Simulation summary

scission of surface-bound W(CH₃)₄ into surface-bound W(CH₃)₃ and CH₃ on W(110) by RPBE//rev-vdW-DF2 (remark: this method puts whole depositions too far uphill) => energy change of the surface reaction, each species adsorbed on its own -0.88 eV
underdense amorphous InGaZnO₄ of density 5.24 g/cm³, Zn atom (neighbours O at 1.92, 2.01 and 2.10 Å; H at 1.74 Å; nearest metal Zn at 2.91 Å; 1.74 Å from the defect) at an O vacancy holding one H (charge 0; as H on metal; the missing O was bonded to 2 In and 2 Zn; nearest metals In at 1.8 Å, In at 2.2 Å, Zn at 2.3 Å, Zn at 2.5 Å and Ga at 4.0 Å) by HSE06 on r2SCAN geometries (remark: a learned potential made the glass; this form is never the stable one in HSE06) => s-orbital spin population in the atom's PAW sphere 0.009 electrons, p component of the local spin magnetization in the PAW sphere 0.013 electrons, on-site d spin population (PAW sphere) 0.005 electrons
amorphous In-Ga-Zn oxide (In:Ga:Zn = 1:1:4), O atom (of those within 4 Å) whose 1s level changes most at an O vacancy (charge 0) by r2SCAN with a full core hole (remark: such values missed their lab check; a learned potential made the glass; some sites may ionize in a larger cell; some sites include a lasting rearrangement of the glass) => site-averaged O K-edge XANES centroid (16 sites, range 528–548 eV, broadening 1 eV, aligned to the experimental ZnO peak) 538.55 eV, O K-edge NEXAFS centroid position over 528–548 eV, lowest among 16 sites, after broadening by 1 eV and aligning to the peak measured for ZnO 537.85 eV, center of gravity of the O K-edge absorption spectrum between 528 and 548 eV (broadened by 1 eV, calibrated against the measured peak of ZnO, highest of 16 sites) 538.83 eV, site-to-site scatter of the normalized first moment of the O K-edge absorption spectrum (1σ, 16 sites) 0.26 eV, mean O K-edge absorption centroid energy of the 4 O atoms bonded to 1 Ga and 3 Zn (window 528–548 eV, broadening 1 eV, energy scale calibrated to the measured peak of ZnO) 538.54 eV, centroid of the O K-edge X-ray absorption spectrum between 528 and 548 eV, broadened by 1 eV, aligned to the experimental peak of ZnO and averaged over the 4 sites where O is coordinated by 4 Zn 538.52 eV
dipolar dissociation (DD) channel e⁻ + CH₃CF=CH₂ → F⁻ + [CH₃CCH₂]⁺ + e⁻ (gas phase), parent molecule: 2-fluoropropene by CCSD(T)//ωB97X-D3(BJ) (remark: not checked against measurements) => 0 K thermochemical threshold energy 9.53 eV
one tin atom incorporated on the aluminum sublattice of CoAl at 2.1 Å below the Al/Co-terminated (110) face by r2SCAN+rVV10 on rescaled rev-vdW-DF2 geometries (remark: the same calculation in rev-vdW-DF2 missed its lab check on pure metals; the slab may have a lower magnetic state) => impurity formation energy E_form for Sn in place of Al, relative to the elemental solids α-Sn and Al 1.90 eV, E_segr from a like site at 4.1 Å depth to this site (negative if exothermic) -0.22 eV
acetylacetone (enol) adsorbed on hydroxylated bixbyite Y2O3(111), with 3.1 bridging OH per nm², non-dissociative adsorption, θ = 0.52 nm⁻² by r2SCAN+rVV10 (remark: at best metastable, as a reacted form is lower in r2SCAN+rVV10) => slab deformation energy 1.39 eV, ΔE_def of the adsorbate 2.25 eV, E_int between the deformed adsorbate and surface -5.25 eV, nonlocal dispersion contribution to the adsorption energy -0.49 eV
wurtzite GaN with 25% Sr and 25% Ge on the cation sublattice, unstressed single-domain crystal, disorder represented by a single Ga₂₄Sr₁₂Ge₁₂N₄₈ quasirandom cell by LDA (remark: not checked against measurements; the gap is narrow, which makes responses unsure) => stiffness coefficient C11 208 GPa, stiffness coefficient C12 108 GPa, stiffness coefficient C13 88 GPa, stiffness coefficient C33 228 GPa, stiffness coefficient C44 57 GPa
vacant O site near the boundary between non-crystalline ZrO₂ and non-crystalline Al₂O₃, at a depth of 1.1 Å in amorphous Al₂O₃ from interface 2, with 2 Al and 1 Zr nearest neighbors by HSE (remark: one site in one model; a lower structure may be missing; this method missed its lab check) => trap energy ET − EV for the +2/0 transition, with respect to the a-ZrO₂ valence band 3.95 eV, trap level (+2/0) below EC of a-ZrO₂ 1.12 eV, trap energy ET − EV for the +2/0 transition, with respect to the a-Al₂O₃ valence band 3.59 eV, trap level (+2/0) below EC of a-Al₂O₃ 1.85 eV
B2 LiTl, DFT-r2SCAN optimised crystal structure by r2SCAN + spin-orbit coupling + Boltzmann transport with a constant mean free path (remark: the same calculation in r2SCAN missed its lab check) => apparent carrier conc. n_Hall at 295 K (from magnitude of avg. RH) 19.3 ×10²² cm⁻³, Hall mobility at 295 K normalized to a 1 nm mean free path 0.298 cm²/Vs
Mo surface vacancy on bcc Mo(310), non-reconstructed surface by RPBE (remark: the same calculation in r2SCAN missed its lab check on pure metals' adatoms) => diffusion barrier Em along [001] 1.62 eV, E_f + Em for diffusion parallel to [001] 1.92 eV, hopping barrier across [001] 2.04 eV, activation energy Q for diffusion across the [001] direction, including formation and migration 2.34 eV
single Zn atom on unsupported graphene with a six-carbon hole (one ring) functionalized with H, one per rim atom on all 6 rim atoms, at the site where it adsorbs by r2SCAN+rVV10 (remark: this method missed its lab check) => vertical distance from the sheet midplane 2.53 Å
unpassivated Pt(111) surface, reaction SiMe3(NMe2) → SiMe3* + NMe2* (dissociative adsorption), periodic surface cell, 1.07 nm² by r2SCAN+rVV10 (remark: not checked against measurements; its electronic state is in doubt) => E_ads before reaction (negative = bound) -1.55 eV, overall reaction energy, from the separated reactants to the product -1.37 eV, reaction energy relative to the separated reactants, product at the best site found -1.86 eV
junction of two (111)-oriented face-centered cubic iridium crystals separated by 4 atomic planes of (110)-oriented body-centered cubic tantalum, bottom layer first, near-coincidence cell with 6, 5 and 6 surface unit cells, strain no more than 0.9%, twist angles between neighbouring crystals' close-packed directions θ1 = 19°, θ2 = 19°, leads mutually twinned by PBEsol + spin-orbit coupling + Landauer transport (remark: the same calculation in r2SCAN missed its lab check on sharp joins of pure metals; an idealized interface) => RA 1.54 fΩ m², mean electron reflectivity 73.5 %, Landauer G/A 0.4777 ×10¹⁵ S/m²
Ir/Ta(100) (single adatom) by r2SCAN+rVV10 (remark: this method missed its lab check on metal adatoms) => adsorption energy referenced to the isolated gas-phase atom (negative if bound) -9.084 eV
180°-twisted SnSe₂ bilayer shifted halfway from AbC AcB to AbC BaC stacking, +2% equibiaxial strain, bottom-up stacking notation, uppercase anions by LDA (remark: not checked against measurements) => stacking energy ΔE_stack relative to the AbC AcB registry 39.13 meV per unit cell, vdW gap d_vdW (atomic plane to atomic plane) 2.799 Å
diamond cubic silicon (space group No. 227), B_{Si}–V_{Si} pair, charge -1, spin 1, about C3v symmetry, nucleus: B with 3 Si at 2.04 Å, part of the defect, 4.16 Å from the atom with the most spin by HSE (remark: in a test radical the isotropic part was over 25% off the all-electron value) => ¹¹B Fermi contact term A_iso -0.72 MHz, ¹¹B anisotropic hyperfine constant b (A∥ = a + 2b) -0.31 MHz
amorphous Si₃N₄ surface with 4.3 NH₂ nm⁻² and 4.3 NH nm⁻², reaction N-H* + HfCp(NMe2)3 → N-Hf(C5H5)(NMe2)2* + HNMe2 (HfCp(NMe2)3 = (cyclopentadienyl)tris(dimethylamido)hafnium) at a full inhibitor layer of acetylacetone (enol) (bound by Hacac + NH2* → C5H7O2* + NH3; 3.4 per nm²), lateral cell area 1.16 nm², under 10 Pa of gas by transition-state theory on r2SCAN+rVV10 (remark: not checked against measurements; from a constrained structure, not a true saddle; its edge-sharing tetrahedra may be unusually reactive; one patch of a glass that a learned potential made; the slab has a lower form; with estimated vibrations) => log10 of the first-order pre-exponential factor for reaction of the adsorbed species in s⁻¹ at 250 °C 13.1, log k (base 10, k in s⁻¹) for the surface reaction from the adsorbed state at 250 °C -62.5
process CrI₂(g) + e⁻ → CrI(g) + I⁺(g) + 2e⁻ by ωB97M-V//ωB97X-D3(BJ) (remark: not checked against measurements; includes a large, rough spin-orbit shift) => 0 K thermochemical threshold energy 12.65 eV
reaction Mo((CH3)3CN)2(N(CH3)2)* → Mo((CH3)3CN)2* + N(CH3)2* on Si-terminated Mo3Si(110) by RPBE//rev-vdW-DF2 => barrier height from the adsorbed reactant to the transition state 0.84 eV
amorphous InGaZnO_x (In/Ga/Zn molar ratio 5/1/3), O atom (bonded to 3 In and 1 Zn; to 3 In without the defect; 3.92 Å from the defect) at an O vacancy (charge 0; the missing O was bonded to 2 In, 1 Ga and 1 Zn; nearest metals Ga at 1.8 Å, In at 2.1 Å, In at 2.1 Å, Zn at 2.5 Å and Ga at 3.5 Å) by r²SCAN (remark: not checked against measurements; a learned potential made the glass; with the core hole its sign may differ) => initial-state contribution to the O 1s binding energy shift from the average over O atoms in the defect-free film -0.55 eV, initial-state contribution to the O 1s binding energy shift, referenced to the same atom with no defect present 0.25 eV
low quartz (silica), C_{Si}–N_{O} pair, charge 0, spin 1/2, about C1 symmetry, nucleus: O with 1 C at 1.39 Å and 1 Si at 1.64 Å, 2.26 Å from the atom with the most spin by DD-PBE0 on HSE06 geometries => a_iso(¹⁷O) -33.0 MHz, ¹⁷O anisotropic hfi parameter (A∥ − a)/2 -8.57 MHz, ¹⁷O CQ -10.6 MHz, Voronoi atomic spin population ρ 0.045 electrons
unsupported (100) slab of rutile TiO₂ (space group P42/mnm) containing 6 cation layers, equilibrium in-plane lattice, per-area values based on the as-cut area, adsorbate-free by PBEsol on r2SCAN+rVV10 geometries (remark: not checked against measurements; these methods wrongly put other TiO2 phases below rutile) => energy relative to bulk rutile (P42/mnm) 218.3 meV per cation
WCl₄(AsH₃)⁻ formation by electron attachment to gas-phase WCl₅(AsH₃) with loss of a neutral chlorine atom by r2SCAN-D4//ωB97X-D3(BJ) (remark: not checked against measurements) => 0 K thermochemical threshold energy 0.83 eV
amorphous GeO2, reaction Ge-O + HF → Ge-F + H-O of one molecule with one Ge-O bond, at one 1.76 Å bond picked as typical, with the attacked Ge bonded to O at 1.74, O at 1.76, O at 1.76 and O at 1.77 Å, and the leaving O to 2 Ge at an angle of 126° to the bond, with the molecule beside it, before it reacts by r2SCAN+rVV10 (remark: a learned potential made the glass) => Ge–O distance for the scissile bond (attacked to departing atom) 1.76 Å, distance from the molecule-derived F to the attacked Ge site 3.82 Å, r(F_mol···H_transferred) 0.95 Å, d(O_leaving–H_transferred) 2.89 Å
clean (0001) facet of Ru, reaction Ru(EtCp)2 → C14H17Ru* + H* (by C-H scission; Ru(EtCp)2 = bis(ethylcyclopentadienyl)ruthenium) at a full inhibitor layer of 2,2,6,6-tetramethyl-3,5-heptanedione (enol) (bound by Hthd → C11H19O2* + ½ H2; 1.9 per nm²), less one molecule per cell,, lateral cell area 1.57 nm², under 10 Pa of gas by transition-state theory on optB88-vdW//r2SCAN+rVV10 (remark: not checked against measurements; assumes that the H is carried off; the inhibitors move aside, over an unknown barrier; with estimated vibrations) => base-10 logarithm of the per-site net rate in s⁻¹ at 150 °C, assuming no competing reactions 2.4, base-10 logarithm of the per-site net rate in s⁻¹ at 250 °C, assuming no competing reactions 3.9, base-10 logarithm of the per-site net rate in s⁻¹ at 350 °C, assuming no competing reactions 3.5
OH on Se's site in free-standing monolayer 1T-ZrSe2 by r2SCAN+rVV10 + spin-orbit coupling (remark: depends on the cell's size; one charge is never the lowest in HSE06 (negative U); such values missed their lab check) => (0/1-) charge transition level above the VBM 0.52 eV, (0/1-) charge transition level below the CBM 0.17 eV, CTL (0/-1) w.r.t. vacuum -5.31 eV
SrTiO₃ in the amorphous state, reaction Sr-O + H2O → Sr-OH + H-O of one molecule with one Sr-O bond, at one 2.65 Å bond picked as typical, with the attacked Sr bonded to 7 O, and the leaving O to 1 Ti and 3 Sr at angles of 101°, 116° and 125° to the bond, with the molecule beside it, before it reacts by r2SCAN+rVV10 (remark: a learned potential made the glass; other bonds change too) => Bader effective charge of the Sr being attacked 1.64 e, partial charge (Bader) on the leaving O -1.34 e, net Bader charge on the reacting molecule's O -1.38 e, AIM charge on the hydrogen atom being transferred 0.63 e
Ta_Li defect at the (112̄0) 180° domain wall in R3c LiNbO₃, Y-wall, charge state +4, defect site (0.25, 0.25, 0.25) in rhombohedral coordinates of the non-polar reference structure, 82 Å² wall area per defect by PBEsol on r2SCAN+rVV10 geometries (remark: not checked against measurements) => energy barrier for moving the defect-free domain wall over the same wall area 0.172 eV
the aqueous cleavage of the Si-N bond of Si(NH2)2F-NHSiH3 (a cluster model of silicon nitride) by H2SO4, 3 further explicit waters, etchant at 1 mol/L, its parts already together, a second alternative to the lowest path found, associative path by LC-ωPBE-D3(BJ)/SMD//B3LYP-D4 (remark: this method missed its lab check; the vibrations don't confirm a saddle; ωB97M-V's Si-N barriers are far below those from measured etch rates) => ΔG‡ at 25 °C (maximum rise in G from the reactants or any prior minimum) 42.5 kJ mol⁻¹
atomic Cl adsorbed on Si-terminated MnP-type RhSi(011) (axes b < a < c) precovered with 3.8 (Cp) per nm², cell cross-section 1.58 nm^2 by rev-vdW-DF2 (remark: this method missed its lab check on clean surfaces; the layer rearranges into a higher form than its reference, and a lower one may exist; the search may have missed a lower arrangement of the layer; the clean surface's cell may differ in width) => ΔΔE_ads vs. clean surface (positive = weaker binding) 0.43 eV
uncovered (111) face of rhodium, Cl atom (in Cl4Nb; bonded to Nb, and to Rh of the surface; one of 3 alike) of reacted NbCl5 (split into Cl4Nb (on Rh) and Cl (on Rh)), adsorption density 1.01 nm⁻² by RPBE ΔSCF on r2SCAN+rVV10 geometries (remark: not checked against measurements; other products may be lower) => shift in chlorine 2p3/2 binding energy, referred to the vacuum level by adding the adsorbate-free surface's work function, from the average for nonequivalent Nb-bonded Cl atoms in NbCl₅ vapor -2.25 eV
NiAl (space group Pm-3m), Al vacancy by r2SCAN + dilute-defect thermodynamics with r2SCAN vibrations (remark: this method missed its lab check on diffusion in compounds) => lg cd at thermal equilibrium, 400 °C, stoichiometric material, cd per lattice site -13.9, lg cd at thermal equilibrium, 400 °C, +0.2 at.% Al off stoichiometry, cd per lattice site -16.9, lg cd at thermal equilibrium, 400 °C, +0.2 at.% Ni off stoichiometry, cd per lattice site -12.4